Task: estimate the r²SCAN result for Sr3ZnTaNbO9 (P3m1) (remark: doubtful: the cell and its end members may not have kept one structure).
Answer: excess enthalpy over a mechanical mixture of P3̄m1 Sr₃ZnTa₂O₉ and P3̄m1 Sr₃ZnNb₂O₉ -0.274 meV/atom